Computed values

antiferroelectric orthorhombic PbHfO₃, uniaxial strain ε = -1% along [010]
functional: PBE
remark: doubtful
directionally averaged hole effective mass (harmonic mean): 0.810 mₑ

Ge1 Se1 Sn1 Te1, two-dimensional (2D) nanosheet, εyy = +1.6%, other strain components zero, y in-plane and ⊥ shortest lattice vector
functional: LDA
calculated bandgap energy: 0.7 eV

C1 Li2 Sr2 Te1 (Pmn2₁)
functional: PBEsol
lattice parameter a: 4.110 angstrom
b: 7.515 angstrom
cell length c: 8.452 angstrom
density: 4.183 g/cc
nearest-neighbor distance averaged over all atoms: 2.526 angstrom
minimum distance from Te to its nearest neighbors: 2.772 angstrom

Co1 Cu1 Sb6 (Pmn2₁), uniaxial strain ε = +1.5% along [010]
functional: PBE+D3(BJ)
N(E) within ~0.4 eV of EF: 0.507 states/eV per atom
ΔE vs. the undeformed cell: 0.695 meV atom⁻¹
uniaxial stress σ (positive in tension): 0.716 GPa

As3 Ga1 In2 (I-4m2), -1.2% (001) biaxial strain
functional: PET-OMat-S (machine-learned potential)
frequency of the lowest Γ-point optical mode (negative values denote imaginary frequencies): 49.19 1/cm

CdZnO2 (P4/mmm)
functional: PBE
average volume per atom: 12 Å3/atom

Al1 Sb1 Zr6 (C2/m), -1% (001) biaxial strain
functional: PBE
N(E) within ~0.2 eV of EF: 1.110 states/eV per atom

AgCuS2 (P21/c), +1.5% biaxial strain in the (001) plane, other dimensions held
functional: PET-OMat-S (machine-learned potential)
remark: doubtful: it relaxed to a cell whose proportions differ from the given one's by over 8%
ΔE vs. the undeformed cell: 3.048 meV atom⁻¹
⟨σ∥⟩ (tension positive): 1.672 GPa

Al2 Ni1 Rh1 (P4/mmm)
functional: PBE
compression modulus: 173 GPa

Ba1 Mn2 O6 Sr1 (P-6m2), +2.4% [1-100] uniaxial strain, lateral dimensions fixed
functional: r2SCAN
remark: not the ground state
highest spin moment of any atom: 2.812 μ_B
ΔE vs. the undeformed cell: 3.309 meV atom⁻¹
uniaxial stress σ (positive in tension): 3.625 GPa

Co2 Si6 V1 (P-3m1)
functional: MACE-MPA-0 (machine-learned potential)
average volume per atom: 14 Å3/atom

epsilon-Fe
functional: PET-OMat-S (machine-learned potential)
compression modulus: 206 GPa
experimental value: Fe (α, bcc, Im-3m): bulk modulus 173 GPa (single crystal, 298 K, derived from measured single-crystal elastic constants)

Br3 K1 Li1 (R-3c)
functional: PBE+D4
N(E) within ~0.2 eV of EF: 1.091 states/eV per atom

wurtzite BeSe (P63mc)
functional: GW (G0W0 from PBE)
calculated bandgap energy: 4.5 eV
experimental value: BeSe (F-43m): band gap 4.0 eV

Nb3 O8 V1 (Cmmm), uniaxial strain ε = +2.4% along [001]
functional: PBEsol
net spin moment: 0.3 Bohr magnetons per atom

Al1 Cu2 Ga1 O4 (Pc)
functional: PBE+D4
remark: doubtful: the gap is so narrow that the bands may be inverted
electron effective mass m*: 0.67 mₑ

F4 In1 Li1 (R-3m)
functional: PBE
lattice parameter a: 3.849 angstrom
cell length c: 17.06 angstrom
density: 4.501 g/cc
nearest-neighbor distance averaged over all atoms: 2.150 angstrom

CdHfSi2O7 (C2), -1.6% biaxial strain in the (100) plane
functional: PBEsol
lattice parameter a: 6.874 angstrom
b: 8.426 angstrom
cell length c: 4.659 angstrom
density: 5.774 g/cc
nearest-neighbor distance averaged over all atoms: 1.717 angstrom
minimum distance from Cd to its nearest neighbors: 2.199 angstrom

Co7 Fe3 Mn2 (Fmmm)
functional: PBEsol
remark: doubtful
formation enthalpy: 0.0 eV per atom

Ge1 Mg2 O6 Sn1 (R3)
functional: WC
remark: doubtful
directionally averaged hole effective mass (harmonic mean): 1.898 mₑ

Hf1 O4 Zr1 (P-4m2), under 12 GPa
functional: CHGNet 0.3.0 (machine-learned potential)
average volume per atom: 11 Å3/atom

Ge1 Si3 (P-4m2), (100) biaxial strain, ε∥ = +3%, ε⊥ = 0
functional: GW (G0W0 from PBEsol)
calculated bandgap energy: 0.7 eV

As3 Co2 Ni2 Sb1 (Pmm2), under 20 GPa
functional: WC
N(E) within ~0.2 eV of EF: 0.525 states/eV per atom

Co3 Ni3 Ru2 (P-4m2), with the lattice vectors of Fe₂Co₃Ni₃
functional: PW91
net spin moment: 0.6 Bohr magnetons per atom